Simulation summary

trigonal Pb<sub>2</sub>ZrO<sub>6</sub> (lead zirconium oxide) (P-3m1) by r²SCAN → directionally averaged hole effective mass (harmonic mean) 2.111 m₀
CaIrO3-type magnesium metagermanate by r²SCAN → directionally averaged hole effective mass (harmonic mean) 1.664 m₀
Pb2CdSnSe4 (P3m1) by r²SCAN → directionally averaged hole effective mass (harmonic mean) 0.595 m₀
cubic TaPb<sub>2</sub>ScO<sub>6</sub> (Fm-3m) by AM05 (remark: doubtful) → directionally averaged hole effective mass (harmonic mean) 0.724 m₀
SrCaSnGeSe4 (P1) by PBEsol (remark: doubtful: it relaxed to a cell whose proportions differ from the given one's by over 8%) → directionally averaged hole effective mass (harmonic mean) 0.444 m₀, energy relative to the P2/m ordering -14.27 meV atom⁻¹
orthorhombic calcium magnesium dioxide (Pmmn) by PBEsol → directionally averaged hole effective mass (harmonic mean) 0.891 m₀
PbMgPF (P4/nmm) by LDA (VWN) → directionally averaged hole effective mass (harmonic mean) 0.944 m₀
C16H16N2S4 (P-1), at 2 GPa by r2SCAN+D3(BJ)-ATM (remark: doubtful) → directionally averaged hole effective mass (harmonic mean) 3.752 m₀
orthorhombic AgS<sub>2</sub>TaO<sub>7</sub> (Cmcm), +1.6% biaxial strain in the (100) plane by r2SCAN+D3(BJ) (remark: doubtful) → directionally averaged hole effective mass (harmonic mean) 4.088 m₀
tetragonal NaCd<sub>2</sub>AlTe<sub>4</sub> (sodium cadmium aluminum telluride) (I-42m) by LDA → directionally averaged hole effective mass (harmonic mean) 0.269 m₀
monoclinic GdSbO<sub>4</sub> (P2/c) by HSE12s (remark: doubtful) → directionally averaged hole effective mass (harmonic mean) 1.716 m₀
RbScS2 (P63/mmc), on the lattice of CsScS2 by r2SCAN+D3(BJ)+SOC → directionally averaged hole effective mass (harmonic mean) 0.638 m₀
monoclinic CaZrTi<sub>2</sub>O<sub>7</sub> (calcium zirconium titanium oxide) (C2) by optB86b-vdW → directionally averaged hole effective mass (harmonic mean) 2.141 m₀
LiAgAl2Se4 (I-4) by PBEsol (remark: doubtful) → directionally averaged hole effective mass (harmonic mean) 1.450 m₀
trigonal Mg<sub>2</sub>SiS<sub>4</sub> (P-3m1) by r²SCAN → directionally averaged hole effective mass (harmonic mean) 2.427 m₀
tetragonal BiMg<sub>4</sub>Se<sub>2</sub>Cl (I4/mmm) by r²SCAN → directionally averaged hole effective mass (harmonic mean) 0.469 m₀